{"compound": "Si2H6 adsorbed on Mo(110) precovered with 2.3 acac per nm²", "system": "1.75 nm² cell, acac: acetylacetonate", "method": "RPBE//rev-vdW-DF2", "remark": "the same calculation in rev-vdW-DF2 missed its lab check on clean surfaces; it may split as it lands; the layer has a lower arrangement that the search missed", "adsorption energy (negative if bound) [eV]": -0.14}
{"compound": "SiH3(NiPr2) on chlorinated m-HfO2(-111) with 2.3 on-top and 6.9 bridge-bonded Cl per nm²", "system": "0.76 intact molecules per nm²", "method": "rev-vdW-DF2//r2SCAN+rVV10", "remark": "not checked against measurements", "adsorption energy (negative if bound) [eV]": -0.46}
{"compound": "Ir(CH2CHCH2)3* on O-precovered Ir(111), 7.4 O nm⁻²", "system": "slab area 1.61 × 10⁻¹⁴ cm² per cell", "method": "optB88-vdW//rev-vdW-DF2", "remark": "the same calculation in rev-vdW-DF2 missed its lab check on clean surfaces", "adsorption energy (negative if bound) [eV]": -1.46}
{"compound": "Al(CH3)3 adsorbed on Rh(111) precovered with 1.3 hfac per nm²", "system": "1.57 nm² cell, hfac: hexafluoroacetylacetonate", "method": "rev-vdW-DF2", "remark": "this method missed its lab check on clean surfaces; an adsorbed state may be short-lived", "adsorption energy (negative if bound) [eV]": -2.39}